Computed values

The (110) face of zircon (ZrSiO4) (9.4 Å film) was studied in r²SCAN+rVV10, where its electron affinity equals 3.44 eV.